W<sub>3</sub>Si<sub>4</sub> (No. 139) by MS0 -> heat of formation -0.13 eV/atom